Simulation summary

intermetallic Ca3PtAl3Sn2 [P-62m] / r2SCAN / CIE 1976 lightness: 80 / redness (a*): -1 / CIELAB b*: 7 / C*ab: 7
Ca3Pd6Bi5 [Immm] / r2SCAN / CIE 1976 lightness: 73 / redness (a*): 6 / CIELAB b*: 1 / C*ab: 7
La2AgO4 [I4/mmm] / r2SCAN / CIE 1976 lightness: 33 / redness (a*): 1 / CIELAB b*: -7 / C*ab: 7
titanium gold antimonide (Ti6AuSb2) [P-62m] / r2SCAN / CIE 1976 lightness: 77 / redness (a*): 4 / CIELAB b*: 0.00 / C*ab: 4
intermetallic Sc6Ir5Cu [Immm] / r2SCAN / CIE 1976 lightness: 76 / redness (a*): 3 / CIELAB b*: 21 / C*ab: 21
intermetallic Ta3Ru [P4/mmm] / r2SCAN / CIE 1976 lightness: 79 / redness (a*): 1 / CIELAB b*: 2 / C*ab: 2
yttrium bismuth telluride (Y6BiTe5) [C2/m] / r²SCAN+rVV10 / CIE 1976 lightness: 48 / redness (a*): 5 / CIELAB b*: -14 / C*ab: 15
NdIrSi3 [I4mm] / r2SCAN / CIE 1976 lightness: 78 / redness (a*): 1 / CIELAB b*: 2 / C*ab: 2
Y5Te5S2 [C2/m] / r²SCAN+rVV10 / CIE 1976 lightness: 59 / redness (a*): -1 / CIELAB b*: -9 / C*ab: 9
intermetallic Y3Cu3Ga8 [C2/m] / r2SCAN / CIE 1976 lightness: 81 / redness (a*): -1 / CIELAB b*: 2 / C*ab: 2
intermetallic HfCrFe [Imma] / r2SCAN / CIE 1976 lightness: 81 / redness (a*): 0.00 / CIELAB b*: 2 / C*ab: 2
zirconium tin antimonide (Zr8Sn2Sb) [C2/m] / r2SCAN / CIE 1976 lightness: 78 / redness (a*): 1 / CIELAB b*: 3 / C*ab: 3
scandium indium germanide (Sc2InGe2) [P4/mbm] / r2SCAN / CIE 1976 lightness: 79 / redness (a*): 2 / CIELAB b*: -2 / C*ab: 2
AgTi2S4 [Fd-3m] / r2SCAN / CIE 1976 lightness: 65 / redness (a*): 3 / CIELAB b*: -6 / C*ab: 7
intermetallic ZrIr3 [P6_3/mmc] / r2SCAN / CIE 1976 lightness: 79 / redness (a*): 3 / CIELAB b*: 1 / C*ab: 3
intermetallic WFeNi2 [I4/mmm] / r2SCAN / CIE 1976 lightness: 80 / redness (a*): 1 / CIELAB b*: -2 / C*ab: 3
intermetallic BaAu2In [P6_3/mmc] / r2SCAN / CIE 1976 lightness: 80 / redness (a*): -5 / CIELAB b*: 13 / C*ab: 14
lanthanum copper indium germanide (La3CuIn3Ge2) [P-62m] / r2SCAN / CIE 1976 lightness: 80 / redness (a*): 1 / CIELAB b*: 2 / C*ab: 2
Ag7O8(NO3) [Fmm2] / r2SCAN / CIE 1976 lightness: 70 / redness (a*): -7 / CIELAB b*: -1 / C*ab: 8
intermetallic Ca3Cu8Ga [R3m] / r2SCAN / CIE 1976 lightness: 82 / redness (a*): 2 / CIELAB b*: 5 / C*ab: 6
Zr3NiPt2ZnAl2 [Amm2] / r2SCAN / CIE 1976 lightness: 80 / redness (a*): -1 / CIELAB b*: 5 / C*ab: 5
intermetallic CaYMg2 [Fm-3m] / r2SCAN / CIE 1976 lightness: 76 / redness (a*): 0.00 / CIELAB b*: -1 / C*ab: 1
scandium gallium aluminum oxide (Sc4GaAlO) [Cmcm] / r2SCAN / CIE 1976 lightness: 75 / redness (a*): 5 / CIELAB b*: 1 / C*ab: 5
ZrTa8Nb2 [C2/m] / r2SCAN / CIE 1976 lightness: 72 / redness (a*): 10 / CIELAB b*: -1 / C*ab: 10